Simulation summary

Task: estimate the PBEsol on r2SCAN geometries result for manganese at a substitutional site in columbium (Im-3m).
Answer: magnetic moment on the Mn atom 1.79 Bohr magnetons

Q: What does optB86b-vdW on r2SCAN geometries give for vacancy-mediated manganese diffusion in moly disilicide (I4/mmm) (on Mo's site, paired with a vacancy of Mo)?
A: The Mn magnetic moment at the saddle point is 0 Bohr magnetons.